According to r²SCAN on r²SCAN+rVV10 geometries, a surface N atom (bonded to 2 H and 2 Si; donating 2 H bonds to N; 1.4 Å below the adsorbate-free surface's top heavy atom) beside the adsorbed product of the step N-H* + TaCl5 → N-TaCl4* + HCl on Si₃N₄(0001) (β phase, NH₂: 6.0 nm⁻², NH: 6.0 nm⁻²) (surface concentration Γ = 0.67 nm⁻²) (remark: the product may have lower forms) has an atoms-in-molecules (AIM) charge on N in the ground state of -1.82 e and a Bader charge on core-ionised N, counting the hole's positive charge of -1.59 e.

According to r²SCAN on r²SCAN+rVV10 geometries, an N atom (in C8H24N4Ta; bonded to 2 C and Ta; one of 3 alike) of the adsorbed product of the step O-H* + Ta(NMe2)5 → O-Ta(NMe2)4* + HNMe2 on amorphous HfO2 with 6.7 OH per nm² (coverage 0.84 per nm²) (remark: one small patch, and a learned potential made the glass; the product may have lower forms) has an atoms-in-molecules (AIM) charge on N in the ground state of -1.24 e, a Bader charge on core-ionised N, counting the hole's positive charge of -1.17 e, a gain in QTAIM electron population of the adsorbate due to the core hole (exaggerates the charge transfer) of 0.15 and a highest minus lowest initial-state N 1s core-level shift (CLS) among like atoms of 0.31 eV.